First-principles data

BHOC(CH3)(CHC(CH3)(O)) on Ir(100)
functional: rev-vdW-DF2
r_max(C–C), adsorbate-internal bonds: 1.52 Å

Zr(CH3CH(CH2)CH3)I3 adsorbed on Al-terminated D023-ZrAl3(110)
functional: rev-vdW-DF2
r_max(C–C), adsorbate-internal bonds: 1.55 Å
longest Zr-I bond length in the adsorbate: 3.02 Å